Calculated properties

* Ba3B2Sn3O12 in P-62m: WC (remark: doubtful: it includes the strain energy of another functional's geometry) ΔE_f -2.3 eV per atom
* NbCr2Si in Ama2, on the lattice of Ta2NbSi: HSE06 hybrid DFT near-Fermi-level density of states (DOS, window half-width ≈ 0.2 eV) 0.438 states/eV per atom, spin polarization around the Fermi energy 13.21 %, largest single-site spin moment (m_max) 3.594 μ_B
* Zr3Si3N8 in R-3m: GLLB-SC hole effective mass (harmonic mean over directions) 0.673 m₀
* Cs2PbBrI3 in Immm, -0.8% biaxial strain in the (001) plane: SevenNet-l3i5+D3(BJ) (machine-learned potential) elastic strain energy 0.708 meV/atom, average in-plane stress (tensile positive) -0.286 GPa
* CdBiSbTe in R3m: PET-OMat-S (machine-learned potential) lowest ω_opt(Γ) (< 0 if imaginary) 21.73 1/cm
* BeHgMg2Se4 in R3m, on the lattice of BeHgMg2S4: sX-LDA calculated smallest direct gap 1.875 eV
* MgZrIrIn in F-43m: HSE06 hybrid DFT calculated bandgap 1.1 eV
* In3Al2P2Sb3 in R3m: DFT-LDA c44 25.63 GPa, ν (Hill average) 0.291, empirical Vickers hardness estimate 4.202 GPa, isotropic aggregate V_P 4.383 km s⁻¹, transverse sound velocity v_t of the polycrystalline aggregate 2.381 km s⁻¹, Debye temperature derived from elastic moduli 260.6 K
* RbVOBr3Cl in P1: GGA-PBEsol G_H 4.64 GPa, E_Hill 11.76 GPa, maximum zone-centre phonon frequency ω_max of the modelled cell 1026 1/cm, mixing energy relative to RbVOBr4 and RbVOCl4 in the C2 structure -0.741 meV/atom, ν (Hill average) 0.266, isotropic aggregate V_P 1.988 km s⁻¹
* HgMg5S3Se3 in P3m1: PET-OMat-S+D3(BJ) (machine-learned potential) atomic volume 25 Å3/atom
* NiSe6IBr in P1: r2SCAN+rVV10 (remark: doubtful) hole effective mass (harmonic mean over directions) 1.584 m₀
* CaIrGaMg in R3m: DFT-LDA calculated bandgap 0.0 eV
* Ga2Al3As3Sb2 in Imm2, (001) plane strained biaxially by +3%, remaining dimensions unchanged: GGA-PBEsol lowest ω_opt(Γ) (< 0 if imaginary) 52.09 1/cm
* TaIr2Ga in I4/mmm: PET-OMat-S (machine-learned potential) bulk modulus K 248 GPa
* Ge5C in P3m1: r2SCAN meta-GGA near-Fermi-level density of states (DOS, window half-width ≈ 0.2 eV) 0.065 states/eV per atom
* PbZrP2O8 in P-3m1: MS-PBEl atomic volume 15 Å3/atom